According to r2SCAN meta-GGA, CaAg2S2 (P-3m1, no. 164) (at 5 GPa) has a mean electron effective mass of 0.21 electron masses.
According to GAM, MnIr4CuAl2 (P4/mmm, no. 123) has a formation energy of -0.50 eV per atom.